Computed values

DFT-r2SCAN gives an ultrathin sheet of BSe an E_vac − E_VBM of 5.9 eV.
DFT-PBEsol gives the (110) surface plane of MnAlSi [No. 107] (8.5 Å film) a maximum atom-resolved spin moment of 1.884 μB.
PET-OMAD-S (machine-learned potential) gives GaAlPSb [Cm] a bulk modulus of 63 GPa.
DFT-r2SCAN gives Pd2Cu2Sn [No. 12] a DOS within ~0.2 eV of EF of 0.363 states/eV per atom.